First-principles data

[optB88-vdW] V2In in I4/mmm, (110) surface, 8.9 Å film: work function φ = 4.70 eV
[PET-MAD-S 1.6 (machine-learned potential)] LaPtPdAl₂ in No. 129: volume = 19.6 Å³ per atom
[SevenNet-l3i5 (machine-learned potential)] Sc₂ZrZn in No. 123: elastic stiffness c44 = 27.99 GPa, VRH Poisson's ratio = 0.339, longitudinal wave velocity of the polycrystalline aggregate = 4.470 km/s, isotropic aggregate VS = 2.207 km/s, Debye temperature derived from elastic moduli = 264.2 K
[DFT-LDA] monoclinic wolframite ScNbO₄, (110)-oriented surface, slab thickness = 3.7 Å: electron affinity χ = 4.11 eV
[r2SCAN+SOC] MgZr in P4/nmm, (101) surface, 8.7 Å film (remark: doubtful: it includes the strain energy of another functional's geometry): γ_surf = 1.37 J m-2
[B1WC] delafossite AgInO2 in R-3m: theoretical widest DOS gap near the Fermi level EF = 1.505 eV, theoretical energy gap between occupied and unoccupied states = 1.505 eV [experiment: band gap 2.0 eV]
[DFT (PBEsol)] La₆In₂Al in No. 157, neutral V_In center, 27-atom host supercell: density of states within about 0.4 eV of the Fermi energy = 1.295 states/eV per atom
[MN12-SX] BiAs₃ in No. 166, neutral V_Bi center, 32-atom host supercell: density of states within about 0.4 eV of the Fermi energy = 0.223 states/eV per atom
[r2SCAN meta-GGA] rhombohedral BaBiO₃ in No. 148, Na_Bi center (site 2 of 2), 1/8 substitution: substitution energy = -0.14 eV
[HSE06 hybrid DFT] HfTi2NbN4 in Cmmm, B substituting for N (next to 2 Hf, 2 Nb and 2 Ti), 1 in 16: density of states within about 0.4 eV of the Fermi energy = 0.307 states/eV per atom
[HSE12] La₆AlSb₂ in No. 189, (101̄0)-oriented surface, slab thickness = 7.3 Å: theoretical bandgap = 0.00 eV
[r2SCAN+D3(BJ)] BaSb₂B₂O₇ in No. 155, As_Sb center, 1/8 substitution: theoretical widest DOS gap near the Fermi level EF = 3.084 eV, theoretical energy gap between occupied and unoccupied states = 3.084 eV